Simulation summary

* a-InGaZnO4 cooled at a rate of 270 × 10¹² K/s, O atom (bonded to 2 In and 2 Zn at 1.91 to 2.34 Å), quenched structure 5, no defects: HSE06 on r²SCAN geometries (remark: such values missed their lab check; a learned potential made the glass) ¹⁷O quadrupolar coupling constant C_Q 3.95 MHz
* one Li atom on free-standing monolayer 1H-WS2 with O in place of one S of the upper face, at the transition state for passing through: r²SCAN+rVV10 shortest Li-S distance 2.29 Å, sheet deformation energy 3.35 eV
* SiCl4 on dried a-SiO2, free OH density 1.4 × 10¹⁴ cm⁻², with strained, exposed Si, coverage 0.69 per nm², reacted: split into SiCl3 (on O) and Cl (on Si), 1 Si-Cl bond opened: RPBE-D3//r²SCAN+rVV10 (remark: the same calculation in r2SCAN+rVV10 missed its lab check; one small patch, and a learned potential made the glass; the surface is metastable, as it has a lower form; other products may be lower) adsorption energy of the reacted state relative to the gas-phase molecule (negative if exothermic) -2.97 eV
* Ti4 cluster on freestanding monolayer MoS2 with one in 16 top S atoms missing, putative global minimum, unreacted with the surface: r²SCAN+rVV10 (remark: this method missed its lab check; each separated part has a vacancy of its own; rests on an intact structure that is metastable against reacting with the surface; the flat form isn't level) −E_form per atom of the adsorbed cluster, relative to isolated adatoms (positive = stable) -1.27 eV, energy to split into supported clusters of 2 and 2 atoms -0.77 eV
* amorphous InGaZnO_x (In/Ga/Zn molar ratio 5/1/3), O atom (neighbours In at 2.07 Å (which has 5 O), In at 2.12 Å (6 O), In at 2.23 Å (5 O), In at 2.28 Å (5 O); 2.43 Å from the defect) at an O vacancy (charge +2; the missing O was bonded to 3 In; nearest metals In at 2.1 Å, In at 2.4 Å, In at 2.5 Å, Ga at 3.1 Å and Zn at 3.5 Å): DFT-r2SCAN (remark: not checked against measurements; a learned potential made the glass; without the cell's charged background, about 0.2 eV higher per unit of positive charge; with the core hole its sign may differ) initial-state chemical shift of the O 1s binding energy from its mean in the defect-free film 0.39 eV, defect-induced initial-state shift in the O 1s binding energy of the same atom 0.80 eV
* a-In-Zn-O (cation ratio In:Zn = 1:3), In atom (bonded to 4 O and 1 H; to 5 O without the defect; 1.94 Å from the defect) at an O vacancy holding one H (charge -1; as H on metal; the missing O was bonded to 1 In and 3 Zn; nearest metals Zn at 1.9 Å, Zn at 2.0 Å, Zn at 2.1 Å, In at 2.1 Å and Zn at 3.0 Å): DFT-r2SCAN (remark: such values missed their lab check, which had only other elements; a learned potential made the glass; it may ionize in a larger cell; metals trap two of the electrons, and in HSE06 such forms are almost never as stable as charge +1) ¹¹⁵In C_Q -132 MHz, electric-field-gradient (EFG) asymmetry η 0.14
* breaking of the Si-O bond in a cluster model of SiO2, Si(OSiH3)(OH)2-OH, on reaction with H3PO4 in the aqueous phase, 3 extra explicit H2O, [etchant] = 1 M, associative pathway: ωB97M-V/SMD//B3LYP-D4 (remark: this method missed its lab check) Gibbs free energy of association of the separated reactants into the reactant complex at 25 °C 17.0 kJ mol⁻¹, first transition-state free energy with respect to infinitely separated reactants (silicon–oxygen bond formation and hydrogen transfer, 25 °C) 54.3 kJ mol⁻¹, Gibbs free energy of the intermediate (adduct) relative to the separated reactants at 25 °C 49.1 kJ mol⁻¹, G_rel(TS2) at 25 °C (Si–O bond rupture, isolated reactants = 0) 53.3 kJ mol⁻¹, ΔGPC relative to isolated reactants (T = 25 °C) 9.9 kJ mol⁻¹
* amorphous InGaZnO_x (In/Ga/Zn molar ratio 2/1/1), In atom (bonded to 6 O; 2.57 Å from the defect) at interstitial H (charge -1; as a hydroxyl; nearest metals Zn at 2.3 Å, In at 2.6 Å, In at 2.7 Å, In at 3.0 Å and In at 3.0 Å): DFT-r2SCAN (remark: such values missed their lab check, which had only other elements; a learned potential made the glass; it may ionize in a larger cell; metals trap two of the electrons, and in HSE06 such forms are almost never as stable as charge +1) ¹¹⁵In C_Q 317 MHz, electric-field-gradient (EFG) asymmetry η 0.47
* NiAl(110)/WC-type TaN(0001) CSL heterointerface (Ta-terminated TaN) with interstitial C, one solute per 1.51 nm² of interface, lattice-matched at 13:20 surface cells with a 16.1° twist, mismatch strain of 1.5% and -0.6% taken up by TaN: DFT-r2SCAN (remark: this method missed its lab check; an idealized interface, with no sites tried inside the TaN; a lower, rearranged form isn't counted; the host has moments that may be an artifact; the conductor would break within itself first) Rice-Wang embrittlement energy per solute atom, signed negative for embrittlers and positive for cohesion enhancers, solute ending up on the NiAl fracture surface 0.88 eV, solute effect on work of separation, ΔW_sep per unit area, solute on the NiAl cleavage surface 0.09 J/m2
* (11-20) TB in WC-type TaN: DFT-r2SCAN distance from the center of the largest interstitial hole to the nearest nucleus 1.94 Å
* polar o-phase (Pca21) ZrO2 (011) film with 8 layers of metal ions and vacuum on both sides, polar axis along c, 2 O per surface replaced by 2 F each, per 38 Å² cell: r²SCAN on r²SCAN+rVV10 geometries (remark: not checked against measurements) bulk energy difference ΔE, parent phase minus monoclinic (P21/c) phase 50.0 meV per cation
* amorphous InGaZnO_x (In/Ga/Zn molar ratio 1/3/6), O atom (bonded to 1 Ga and 2 Zn; 1.82 Å from the defect) at an O vacancy holding two H (charge +2; as one H on metal and a hydroxyl; the missing O was bonded to 1 Ga and 3 Zn; nearest metals Ga at 1.7 Å, Zn at 2.0 Å, Zn at 2.1 Å, Zn at 2.4 Å and Ga at 3.3 Å): HSE06 on r²SCAN geometries (remark: such values missed their lab check; a learned potential made the glass; includes a lasting rearrangement of the glass; the sign means little, as η is near 1) ¹⁷O quadrupolar coupling constant C_Q -3.85 MHz
* wurtzite GaN in P6_3mc, #186, diffusion of interstitial Co, path: the lowest for long-range travel within one plane, charge +2: DFT-HSE06 (remark: the supercell may bias an open shell's anisotropy; not checked against measurements) strain derivative of the migration barrier for biaxial strain in the (001) plane (tensile positive) -22 meV/%, lowest (signed) strain coefficient of the migration energy among orientations, under uniaxial tension along [100] -31 meV/%, maximum strain derivative of the migration barrier over orientations, uniaxial stress along [100] (tensile strain positive) 40 meV/%
* the gas-phase dissociative ionization e⁻ + toluene → Ph⁺ + CH3 + 2 e⁻: PBE0-D3(BJ)//ωB97X-D3(BJ) 0 K thermochemical threshold energy 12.55 eV
* an isolated pair of neutral Ca and Hg atoms, lowest electronic state found, classical scattering by the repulsive part of the potential, by centre-of-mass energy: scalar-relativistic MP2 (remark: not checked against measurements) MTCS at 100 eV 4.70 Å²
* F-Si(100)(2×1) with one Si-F bond on each dimer atom, one impact of a neutral 25 eV Ar atom, incident along the normal, aimed at a point 0.1 Å from the highest atom, which is F, on a line that passes 0.11 Å from F 1.5 Å above the top and 0.60 Å from Si at the top, slab at 0 K, depths below the host's highest atom, negative above it: r²SCAN molecular dynamics (remark: one trajectory, not a mean) ΔE_pot at 483.3 fs 9.64 eV
* breakdown of CH2CHC already adsorbed on Co/Si-terminated CoSi(100) into CH2* and CHC*: harmonic transition-state theory on rev-vdW-DF2 (remark: this method missed its lab check on barriers) log10 of the forward rate constant in s⁻¹ at 200 °C -2.0, log10 of the forward rate constant in s⁻¹ at 300 °C 0.6, log10 of the forward rate constant in s⁻¹ at 400 °C 2.5, log10 of the site-normalized backward rate constant in s⁻¹ at unit coverages, 300 °C 7.0
* clean (0001) facet of Ru, reaction CoCp(CO)2 → Co(C5H5)(CO)* + CO* (CoCp(CO)2 = dicarbonyl(cyclopentadienyl)cobalt) at a full inhibitor layer of butanethiol (bound by BuSH → C4H9S* + ½ H2; 5.7 per nm²), 1.57 nm² supercell: optB88-vdW//r²SCAN+rVV10 (remark: not checked against measurements; a spectator ligand has slipped on or left its metal; the inhibitors move aside, over an unknown barrier) ΔEr for forming the adsorbed products from the non-interacting reactants 2.01 eV
* gas-phase reaction CuCp(NMe3) → CuCp + NMe3: PBE0-D3(BJ) (remark: this method missed its lab check) reaction enthalpy for bond cleavage at 298 K 147.2 kJ mol⁻¹, ΔS of reaction at T = 298 K and p = 1 bar 136 J/(mol K)
* a regular Hf-O bond near the interface of amorphous HfO2 on amorphous InGa3Zn2O8, 1.7 Å into the amorphous HfO2 from interface 1, total charge 0, reaction: Hf-O + H2 → Hf-H + H-O: RPBE (remark: one path at one site in one model; not checked against measurements) activation energy of the forward reaction 1.28 eV, Ea,rev 0.68 eV, reaction energy, ΔE 0.60 eV
* product-side complex on the gas-phase ligand-exchange pathway from RhCl(CO)2 + SiH2Cl2 to RhH(CO)2 + SiHCl3, total electron spin 0: ωB97X-D3(BJ) entropy relative to the separated reactants at 298 K and 1 bar -175.7 J/(mol K), r_Rh–Si (extra reactant–reactant bond) 2.29 Å, MBO(Rh–Si) for the additional bond between reactants 1 and 2 0.90, r_Rh–H (extra reactant–reactant bond) 1.66 Å, MBO(Rh–H) for the additional bond between reactants 1 and 2 0.56, sum of Hirshfeld atomic charges Σq over the fragment from reactant 1 0.16 e
* reaction VCl3I(g) → VCl3(g) + I(g): B2GP-PLYP-D3(BJ)//ωB97X-D3(BJ) (remark: not checked against measurements) bond dissociation energy at 0 K 2.17 eV
* gaseous Ru(dmbd)⁺, doublet, cation of: (2,3-dimethylbutadiene)ruthenium: ωB97X-D3(BJ) Ru Hirshfeld charge 0.65 e, Hirshfeld charge on the 2,3-dimethylbutadiene ligand 0.35 e, unpaired spin population on ruthenium from Hirshfeld analysis 1.03, Hirshfeld spin population on the 2,3-dimethylbutadiene ligand -0.03
* gas-phase reaction SiMe3(dmae) → SiMe3 + dmae, dmae: 2-dimethylaminoethoxo: PBE0-D3(BJ) Si-O bond length to the leaving ligand in the reactant 1.656 Å, Si-N bond length to the leaving ligand in the reactant 3.460 Å, cumulative Wiberg-Mayer bond order of the leaving ligand to the remaining fragment 0.77, inverse compliance constant of the breaking bond 424 N/m, net charge on the dissociating ligand in the undissociated reactant from Bader analysis -0.83 e, vertical electronic dissociation energy (unrelaxed fragments) 490 kJ mol⁻¹